Ti(NH2)(HF)F* formation from Ti(NH3)F2* on N/Ti-terminated TiN(100); optB88-vdW//rev-vdW-DF2 (remark: the same calculation in rev-vdW-DF2 missed its lab check; probably too high; only an estimate, as no saddle converged); activation barrier from the adsorbed reactant 2.25 eV
cleavage of bromine from surface-bound SiBrCl2, with SiCl2 and Br both staying adsorbed, on tetragonal WSi2(112) terminated by silicon; r2SCAN+rVV10//rev-vdW-DF2 (remark: the same calculation in rev-vdW-DF2 missed its lab check; the saddle is mainly another motion than the bond's breaking); activation barrier from the adsorbed reactant 0.18 eV
the reaction CH3C(CH)O* → CH3CO* + CH* on Ru(0001); rev-vdW-DF2 (remark: this method missed its lab check); activation barrier from the adsorbed reactant 0.44 eV
the reaction SiI3N(C(CH3)(NCH3))(CH3)* → SiI2N(C(CH3)(NCH3))(CH3)* + I* on Ru/Si-terminated CsCl-type RuSi(110); r2SCAN+rVV10//rev-vdW-DF2 (remark: the same calculation in rev-vdW-DF2 missed its lab check; a lower, chelated state may have been missed); activation barrier from the adsorbed reactant 0.24 eV
surface dissociation step N2(ad) → 2 N(ad) on iridium(211) with a pre-existing fluorine coverage of 11.0 atoms per nm², 1.09 nm² cell; r2SCAN+rVV10//rev-vdW-DF2 (remark: the same calculation in rev-vdW-DF2 missed its lab check on clean surfaces' barriers; the layer rearranges into a higher form than its reference, and a lower one may exist; the barrier may be too high, as the path starts above the reactants' lowest state); activation barrier from the adsorbed reactant 2.05 eV; reverse activation barrier from the separately adsorbed products 0.24 eV
elementary step SiCl2OC(CH3)(CHC(CH3)(O))* → acac* + SiCl2* over the Ni/Si-terminated NiSi(111) slab, acac: acetylacetonate; RPBE//rev-vdW-DF2 (remark: the surface itself rearranges); activation barrier from the adsorbed reactant 0.78 eV
the reaction SiCl3CH3* → CH3* + SiCl3* on Mo(110); optB88-vdW//rev-vdW-DF2 (remark: the same calculation in rev-vdW-DF2 missed its lab check; the path may rise further; only an estimate, as no saddle converged; further bonds break past the saddle); activation barrier from the adsorbed reactant 0.15 eV; energy of the transition state relative to the gas-phase reactant -0.61 eV
elementary step C2H2* → 2CH* on the Rh(111) surface; optB88-vdW//rev-vdW-DF2 (remark: the same calculation in rev-vdW-DF2 missed its lab check); activation barrier from the adsorbed reactant 0.73 eV; energy of the transition state relative to the gas-phase reactant -1.98 eV
the reaction CH3NH* → CH3N* + H* on Si/Ti-terminated C54-TiSi2(131) (axes a < b < c); RPBE//rev-vdW-DF2; activation barrier from the adsorbed reactant 1.18 eV
the reaction CH2C(CH)NCH* → CHC(CH)NCH* + H* on Si-terminated CoSi2(111); optB88-vdW//rev-vdW-DF2 (remark: the same calculation in rev-vdW-DF2 missed its lab check); activation barrier from the adsorbed reactant 1.00 eV
reaction Ti(cyclo[CCHCHCHCH])(N(CH3)2)3* → Ti(N(CH3)2)3* + cyclo[CCHCHCHCH]* on Al-terminated γ-TiAl(110); optB88-vdW//rev-vdW-DF2 (remark: the same calculation in rev-vdW-DF2 missed its lab check; a lower path, on which other bonds change too, may exist; the barrier may be too low, as DFT didn't follow the whole path); activation barrier from the adsorbed reactant 0.62 eV
CHC* → CH* + C* on Co/Si-terminated CoSi(100); RPBE//rev-vdW-DF2; activation barrier from the adsorbed reactant 1.78 eV
the reaction cyclo[CH2CHCHCHCHCH]* → C6H6* + H* on Si-terminated tetragonal MoSi2(112); RPBE//rev-vdW-DF2; activation barrier from the adsorbed reactant 0.56 eV
the reaction CH3Cl* → CH3* + Cl* on Si-terminated TaSi2(10-12); RPBE//rev-vdW-DF2 (remark: a structure isn't fully relaxed; the reactant is unbound in this method, so this means little); activation barrier from the adsorbed reactant 0.84 eV
the reaction cyclo[CH(SiI)CHCHCHCH]* → cyclo[CH(Si)CHCHCHCH]* + I* on Si-terminated NiSi2(111); RPBE//rev-vdW-DF2; activation barrier from the adsorbed reactant 0.17 eV
reaction Al(hfac)I2* → AlI2* + hfac* on Al-terminated θ-CuAl2(001), hfac: hexafluoroacetylacetonate; RPBE//rev-vdW-DF2 (remark: an adsorbate has partly split); activation barrier from the adsorbed reactant 0.58 eV
the reaction CHNH2* → NH2* + CH* on Ni-terminated δ-Ni2Si(100) (axes b < a < c); r2SCAN+rVV10//rev-vdW-DF2 (remark: the same calculation in rev-vdW-DF2 missed its lab check); activation barrier from the adsorbed reactant 1.49 eV
Ir(CH2CCH2)(a) → Ir(a) + CH2CCH2(a) on the Si-terminated IrSi(011) slab (bulk axes b < a < c); RPBE//rev-vdW-DF2 (remark: DFT didn't follow the whole path); activation barrier from the adsorbed reactant 1.03 eV
the reaction BH2Cl* → BH2* + Cl* on Cu(111); rev-vdW-DF2 (remark: this method missed its lab check); activation barrier from the adsorbed reactant 0.30 eV; energy of the transition state relative to the gas-phase reactant -0.71 eV
reaction chd* → cyclo[CH2CHCHCHCHCH]* + H* on Si-terminated Mo3Si(110), chd: 1,3-cyclohexadiene; optB88-vdW//rev-vdW-DF2 (remark: the same calculation in rev-vdW-DF2 missed its lab check); activation barrier from the adsorbed reactant 0.88 eV; energy of the transition state relative to the gas-phase reactant -0.53 eV
O atom transfer from adsorbed CH3O to the Al-terminated RuAl(100) surface, leaving CH3*; rev-vdW-DF2 (remark: this method missed its lab check); activation barrier from the adsorbed reactant 1.75 eV
the reaction Mo(NH3)Cl2* → Mo(NH3)Cl* + Cl* on Mo/N-terminated β-Mo2N(001); RPBE//rev-vdW-DF2; activation barrier from the adsorbed reactant 0.50 eV
Al(CH3)BrCl* → AlBrCl* + CH3* on Al-terminated Al3Ti(110); r2SCAN+rVV10//rev-vdW-DF2 (remark: the same calculation in rev-vdW-DF2 missed its lab check; the top lies below the separated reactants or products); activation barrier from the adsorbed reactant 0.33 eV; energy of the transition state relative to the gas-phase reactant -1.58 eV
scission of H2O* into OH* and H* on the (011) face of PtSi terminated by Si (axes b < a < c); optB88-vdW//rev-vdW-DF2 (remark: the same calculation in rev-vdW-DF2 missed its lab check); activation barrier from the adsorbed reactant 0.32 eV; energy of the transition state relative to the gas-phase reactant -0.19 eV
the reaction SiHOH* → OH* + SiH* on Si-terminated Mo5Si3(110); r2SCAN+rVV10//rev-vdW-DF2 (remark: the same calculation in rev-vdW-DF2 missed its lab check); activation barrier from the adsorbed reactant 0.90 eV
loss of one H atom from adsorbed CH3CHCH2 to the Co(0001) surface, leaving CH3CCH2* and H*; RPBE//rev-vdW-DF2; activation barrier from the adsorbed reactant 0.68 eV; energy of the transition state relative to the gas-phase reactant 0.60 eV
reaction Ta(N(CH3)2)2(NH)* → Ta(N(CH3)2)2N* + H* on N-terminated ε-TaN(10-11); optB88-vdW//rev-vdW-DF2 (remark: the same calculation in rev-vdW-DF2 missed its lab check); activation barrier from the adsorbed reactant 0.93 eV
reaction Al(CH3)(Cp)* → Al(CH3)* + (Cp)* on Al/Co-terminated CoAl(110); RPBE//rev-vdW-DF2 (remark: may include the slab's own magnetism); activation barrier from the adsorbed reactant 0.38 eV
dissociation NiO(Me-amd)* → NiO* + Me-amd* on the Ni(111) surface, Me-amd: N,N'-dimethylacetamidinate; optB88-vdW//rev-vdW-DF2 (remark: the same calculation in rev-vdW-DF2 missed its lab check); activation barrier from the adsorbed reactant 0.75 eV
loss of one O atom from adsorbed CH2C(O)CHCCH to the Al/Ir-terminated IrAl(110) surface, leaving CH2CCHCCH* and O*; optB88-vdW//rev-vdW-DF2 (remark: the same calculation in rev-vdW-DF2 missed its lab check); activation barrier from the adsorbed reactant 1.43 eV
Cl loss from SiBrCl* to give SiBr* and Cl* on the Si-terminated (210) facet of HfSi (axis convention b < c < a); optB88-vdW//rev-vdW-DF2 (remark: the same calculation in rev-vdW-DF2 missed its lab check); activation barrier from the adsorbed reactant 0.07 eV
scission of SiH2N(CH3)2* into SiHN(CH3)2* and H* on Si-terminated MnP-type RhSi(011) (cell axes ordered b < a < c); RPBE//rev-vdW-DF2; activation barrier from the adsorbed reactant 0.46 eV